First-principles data

Fe1 O1 (space group C2/c), at T = 600 K
functional: r²SCAN+U
intragranular κ_lat along the a axis (grain size 100 nm): 3.6 W/mK
b-axis lattice thermal conductivity of a single 100 nm grain: 4.4 W/mK
κL along c in a single 100 nm grain: 3.2 W/mK